First-principles data

ZrCrNi<sub>4</sub> (No. 216), tantalum atom occupying a zirconium lattice site (Ta<sub>Zr</sub>), 1/4 substitution
functional: PBEsol
remark: not the ground state
cell length a: 6.674 Å
mean dopant–neighbour distance over the 16 closest atoms: 2.766 Å
ΔV/V (per-atom volumes): -1.264 %

Cd2HgSe2Te (Cm)
functional: HSE06
cell length a: 14.75 Å
unit cell dimension b: 4.455 Å
lattice parameter c: 6.278 Å

In<sub>6</sub>PAs<sub>2</sub>Sb<sub>3</sub> (No. 8)
functional: r2SCAN
cell length a: 23.10 Å
unit cell dimension b: 4.466 Å
lattice parameter c: 7.723 Å

Mn2Fe9Pt (P2/m), Li substituting for Mn, 1 in 6
functional: PBEsol
cell length a: 6.361 Å
unit cell dimension b: 2.809 Å
lattice parameter c: 8.035 Å
mean dopant–neighbour distance over the 14 closest atoms: 2.610 Å
ΔV/V (per-atom volumes): 0.285 %

ScGa<sub>2</sub>N<sub>3</sub> (No. 36)
functional: HSE06
cell length a: 3.287 Å
unit cell dimension b: 17.32 Å
lattice parameter c: 5.168 Å
mass per unit volume: 5.112 g/cm^3
mean distance to the closest neighbouring atom: 1.972 Å
minimum nearest-neighbour distance: 1.951 Å

Ti2Pt3S5Se5 (Cm)
functional: r2SCAN+D3(BJ)
cell length a: 21.59 Å
unit cell dimension b: 3.564 Å
lattice parameter c: 8.370 Å
mass per unit volume: 6.598 g/cm^3
mean distance to the closest neighbouring atom: 2.436 Å
interaxial angle β in the conventional cell: 104.9 °

LaYAl<sub>2</sub> (No. 123)
functional: r2SCAN
cell length a: 3.707 Å
lattice parameter c: 7.417 Å

CrOCl, 2D sheet
functional: r2SCAN
cell length a: 3.190 Å
unit cell dimension b: 3.868 Å
thickness excluding van der Waals radii: 5.072 Å

PtPdGe<sub>4</sub> (No. 166), gold atom occupying a platinum lattice site (Au<sub>Pt</sub>), 1/4 substitution
functional: r2SCAN
cell length a: 4.274 Å
lattice parameter c: 20.90 Å
mean dopant–neighbour distance over the 8 closest atoms: 2.679 Å
ΔV/V (per-atom volumes): 1.401 %

Nb<sub>7</sub>C<sub>3</sub>N<sub>4</sub> (No. 187), phosphorus atom occupying a nitrogen lattice site (P<sub>N</sub>) (site 2 of 2), x_P = 8.33%
functional: r2SCAN
cell length a: 3.018 Å
lattice parameter c: 20.20 Å
mean dopant–neighbour distance over the 6 closest atoms: 2.392 Å
ΔV/V (per-atom volumes): 2.292 %

Ga<sub>4</sub>P<sub>3</sub>Sb (No. 121)
functional: r2SCAN
cell length a: 5.622 Å
lattice parameter c: 11.21 Å

AgTeI (No. 12)
functional: r2SCAN
cell length a: 13.16 Å
unit cell dimension b: 4.246 Å
lattice parameter c: 8.259 Å
mass per unit volume: 6.075 g/cm^3
mean distance to the closest neighbouring atom: 2.751 Å
interaxial angle β in the conventional cell: 120.9 °